Crystal & Symmetry & Functional & Result \\
\hline
Sr$_{2}$Pt$_{3}$AuSn$_{4}$ & P$\bar{4}$m2 & r2SCAN meta-GGA & quadrupole coupling size (Au) 43.5 MHz; highest NQR line (Au) 21.8 MHz \\
Tl$_{3}$SbS$_{4}$ & P$\bar{1}$ & HSE06+SOC & undoped conductivity over relaxation time (best conducting, 900 K) 8.1e-05 ×10¹⁸ per Ω m s; undoped conductivity over relaxation time (second, 900 K) 6e-05 ×10¹⁸ per Ω m s; undoped conductivity over relaxation time (third, 900 K) 5.7e-05 ×10¹⁸ per Ω m s \\